First-principles data

Y$_8$SbAs$_3$Te$_4$ (space group R$\bar{3}$m), neutral point defect Va$_{\mathrm{As}}$, 32-atom supercell
functional: PBEsol
DOS within ~0.4 eV of E$_F$: 0.424 states/eV per atom